Computed values

ordered Ga0.6Al0.4As(100) surface (No. 44), 8.1 Å film by LDA → CBM depth below vacuum 4.10 eV
MoCrAl (I4mm), (110) surface, 4.3 Å film by PBE (remark: doubtful) → workfunction 4.78 eV
GeSiN2O (P21) by AM05 → volume per atom 13.0 Å^3/atom
B27 titanium monosilicide(100) surface, 9.8 Å film by LDA (remark: doubtful: it includes the strain energy of another functional's geometry) → surface energy γ 2.62 J/m^2
In3PAsSb (No. 156) by PBEsol → a 4.358 angstrom, cell parameter along the c axis 21.39 angstrom
PtIrSi2(100) surface (No. 31), 3.5 Å film by r2SCAN+rVV10 (remark: doubtful: it includes the strain energy of another functional's geometry) → surface energy γ 1.80 J/m^2
Cu3ScSe3 (No. 148), neutral Se(i), 28-atom cell by LAK → calculated widest band gap in the vicinity of the Fermi level 0.568 eV, calculated occupied-unoccupied gap 0.000 eV
ordered Sn0.625Ge0.125Si0.25 (No. 8) by GFN1-xTB (tight binding) → incompressibility 59 GPa
Sn3GeO8 (Pmmm), neutral O vacancy (site 1 of 4), 24-atom cell, from the pure elements by vdW-DF-C09 → E_form 3.67 eV
TaTiSi4 (No. 22), neutral V(Ta), 36-atom cell, from the pure elements by PBEsol → E_form 3.61 eV
β-yttrium disilicate(110) surface, 16.1 Å film by PBE0@PBE → CBM depth below vacuum 1.32 eV
SnPb2Se3 (No. 164), neutral V(Sn), 24-atom cell, from the pure elements by LDA (remark: doubtful: it includes the strain energy of another functional's geometry) → E_form 1.95 eV
Ge2SiC (No. 115) by rev-vdW-DF2 → density of states within about 0.4 eV of the Fermi energy 0.083 states/eV per atom
magnesium silicon nitride(11-20) surface (No. 160), 9.3 Å film by r²SCAN → calculated E_g 1.94 eV [experimental value: bulk MgSiN2 (Pna21): band gap = 5.6 eV (X-ray emission and absorption)]
cupric oxide (No. 131), Cl(O), 1 in 16 by PBE+U → density of states within about 0.4 eV of the Fermi energy 0.517 states/eV per atom
Ni2Al3 (No. 166), Pd(Ni), 25% Pd by PBE → density of states within about 0.4 eV of the Fermi energy 0.636 states/eV per atom